Computed values

Task: estimate the r2SCAN meta-GGA result for diffusion of the interstitial Al along the Σ3 (112)[1-10] symmetric tilt grain boundary in rock-salt TiN (remark: not checked against measurements; a path might leave an antisite behind).
Answer: Em along [11-1] 5.58 eV, lowest-direction migration energy relative to bulk 0.48 eV and migration barrier in the easiest direction minus the bulk's, plus the segregation energy -6.86 eV

Q: What does RPBE give for the silicon adatom on the mixed rhodium–silicon termination of MnP-type RhSi(010) (bulk-truncated surface) (remark: the same calculation in r2SCAN missed its lab check on pure metals' adatoms)?
A: The migration barrier parallel to [100] is 0.91 eV, the total activation energy of diffusion (E_form + E_mig) in the [100] direction, stoichiometric crystal at 300 °C is 1.25 eV, the migration energy perpendicular to [100] is 1.04 eV and the activation energy for diffusion perpendicular to [100] (formation + migration), stoichiometric crystal at 300 °C is 1.38 eV.

Q: What does DFT (PBEsol) give for the Al adatom on Al-terminated C2/m CuAl(110) (ideal cut, lowest-energy termination, cell with β = 125°) (remark: the same calculation in r2SCAN missed its lab check on pure metals' adatoms; this ideal face wouldn't be stable in equilibrium; the path runs obliquely to this direction)?
A: The migration barrier parallel to [1-10] is 0.52 eV and the migration energy perpendicular to [1-10] is 0.52 eV.

Q: What does DFT (PBEsol) give for the Si vacancy on Si-terminated W5Si3-type W5Si3(101) (top atoms shifted to the lowest form found in the cut's own cell) (remark: the same calculation in r2SCAN missed its lab check on pure metals' adatoms; a lower path may exist; a lower form of the defect may exist)?
A: The migration energy perpendicular to [-1-11] is 2.54 eV and the activation energy for diffusion perpendicular to [-1-11] (formation + migration), stoichiometric crystal at 300 °C is 3.13 eV.